AuCuIn(001) (Cmcm, no. 63), 4.5 Å film; DFT-PBE; electronic density of states near the Fermi level (within about 0.2 eV): 0.412 states/eV per atom
TaNbW3 (I4mm, no. 107); DFT-PBE; electronic density of states near the Fermi level (within about 0.2 eV): 0.509 states/eV per atom
Hf2TiC3(110) (I4/mmm, no. 139), 9.1 Å film; DFT-PBEsol; electronic density of states near the Fermi level (within about 0.2 eV): 0.172 states/eV per atom
lithium-intercalated graphite (LiC6), (10-10) facet, 14.9 Å film; DFT (LDA); electronic density of states near the Fermi level (within about 0.2 eV): 0.248 states/eV per atom
Tl3Pb(0001) (P6_3/mmc, no. 194), 8.4 Å film; DFT (LDA) (remark: doubtful); electronic density of states near the Fermi level (within about 0.2 eV): 0.424 states/eV per atom
Ni3Al4 (C2/m, no. 12); DFT (r2SCAN); electronic density of states near the Fermi level (within about 0.2 eV): 0.243 states/eV per atom
CoCu(100) (C2/m, no. 12), 16.5 Å film; DFT-PBE; electronic density of states near the Fermi level (within about 0.2 eV): 0.913 states/eV per atom; spin polarisation of the electronic states near the Fermi level: -63.60 %; maximum spin magnetic moment on a single atom: 1.684 Bohr magnetons
hexagonal close-packed ruthenium; DFT-PBE; electronic density of states near the Fermi level (within about 0.2 eV): 0.844 states/eV per atom
B2 LiAg; revPBE; electronic density of states near the Fermi level (within about 0.2 eV): 0.292 states/eV per atom; ⟨v_F⟩: 9.212 10⁵ m/s
body-centered tetragonal tin(110) (I4/mmm, no. 139), 10.0 Å film; DFT-PBEsol; electronic density of states near the Fermi level (within about 0.2 eV): 0.521 states/eV per atom
tetragonal lanthanum dicarbide(001) (I4/mmm, no. 139), 13.1 Å film; DFT (LDA); electronic density of states near the Fermi level (within about 0.2 eV): 0.322 states/eV per atom
Fe3Ni2(0001) (R-3m, no. 166), 12.3 Å film; DFT (LDA); electronic density of states near the Fermi level (within about 0.2 eV): 1.402 states/eV per atom; spin polarisation of the electronic states near the Fermi level: -76.75 %; maximum spin magnetic moment on a single atom: 3.106 Bohr magnetons
ordered Hf0.5Zr0.5N(11-20) (P-6m2, no. 187), 7.9 Å film; DFT-PBEsol; electronic density of states near the Fermi level (within about 0.2 eV): 0.539 states/eV per atom
MoCo, (101) thin film, about 8 Å thick ({111} on the underlying cubic axes), with Ir for the outermost Co; DFT-PBE; electronic density of states near the Fermi level (within about 0.2 eV): 1.031 states/eV per atom
V2RuCoSi2(100) (Pmn2_1, no. 31), 3.7 Å film; DFT (r2SCAN); electronic density of states near the Fermi level (within about 0.2 eV): 0.948 states/eV per atom
Ge3C (P-6m2), (11-20) surface, 5.4 Å film; DFT-PBE (remark: doubtful); electronic density of states near the Fermi level (within about 0.2 eV): 0.264 states/eV per atom
ZrTi2C (P63/mmc); DFT-PBEsol; electronic density of states near the Fermi level (within about 0.2 eV): 0.661 states/eV per atom
Ti2Pd3(001) (Cmcm, no. 63), 9.3 Å film; rev-vdW-DF2; electronic density of states near the Fermi level (within about 0.2 eV): 0.958 states/eV per atom
MnFePdSi (F-43m); DFT-PBEsol; electronic density of states near the Fermi level (within about 0.2 eV): 0.415 states/eV per atom; ⟨v_F⟩: 4.203 10⁵ m/s; spin polarisation of the electronic states near the Fermi level: 56.90 %; maximum spin magnetic moment on a single atom: 3.110 Bohr magnetons
ThNiIn (P-62m), (10-10) surface, 18.8 Å film; DFT (r2SCAN); electronic density of states near the Fermi level (within about 0.2 eV): 0.617 states/eV per atom
Li3Ag (Fm-3m), (110) surface, 6.8 Å film; PBE+D4 (remark: doubtful); electronic density of states near the Fermi level (within about 0.2 eV): 0.390 states/eV per atom
NiCo2SiGe(11-20) (P3m1, no. 156), 7.6 Å film; rSCAN; electronic density of states near the Fermi level (within about 0.2 eV): 0.916 states/eV per atom
Ti3Nb(100) (I4/mmm, no. 139), 8.0 Å film; DFT-PBEsol; electronic density of states near the Fermi level (within about 0.2 eV): 1.961 states/eV per atom
Nb2Mo3(110) (C2/m, no. 12), 12.7 Å film; optB88-vdW; electronic density of states near the Fermi level (within about 0.2 eV): 0.815 states/eV per atom